Calculated properties

Crystal; Symmetry; Case; Method; Surface energy [J/m²]
ordered LaGa0.125Al0.875O3(221) surface; Pm-3m; -; DFT (r2SCAN); 2.05
tetragonal pentamolybdenum trisilicide(411) surface; I4/mcm; -; DFT (r2SCAN); 2.58
LiBa2B5O10(001) surface; P2_1/m; -; DFT (r2SCAN); 0.44
Zr3N2; R-3c; (11-23) surface; DFT (r2SCAN); 1.95